Simulation summary

We ran PBEsol on Co5Cu (space group P2/m) and found that its total magnetic moment per atom is 1.33 μ_B/atom.
We ran r²SCAN on PtGe3SSe3 (space group Cm) (remark: doubtful: it relaxed to a cell whose proportions differ from the given one's by over 8%) and found that its directionally averaged hole effective mass (harmonic mean) is 0.683 m_0, its Voigt–Reuss–Hill shear modulus is 8.72 GPa, its Hill-averaged Young's modulus is 22.43 GPa, its ν_H is 0.286 and its longitudinal acoustic velocity (polycrystalline average) is 2.259 km/s.
We ran PBEsol on CaPb2O5 (space group C2/c) and found that its ΔH_f is -1.40 eV atom⁻¹.
We ran PBE0 on C4H4As8 (space group P2_1/c) (at 4 GPa) and found that its calculated band gap is 0.58 eV.
We ran MS-PBEl on Cr4InTe8 (space group F-43m) (spins parallel) and found that its density of states within about 0.4 eV of the Fermi energy is 0.311 states/eV per atom, its spin polarisation near the Fermi level is 32.65 % and its maximum atom-resolved spin moment is 3.161 Bohr magnetons.
We ran PET-OMat-S (machine-learned potential) on NaAlSTe (space group I2_12_12_1) and found that its ΔH_f is -0.94 eV atom⁻¹.
We ran SG4 on NbNi3 (space group Pmmn) and found that its density of states within about 0.2 eV of the Fermi energy is 0.649 states/eV per atom.
We ran PBEsol on Cd5ZnS2Te4 (space group Cm) (+3% biaxial strain in the (001) plane) and found that its effective mass of electrons is 0.06 m_0.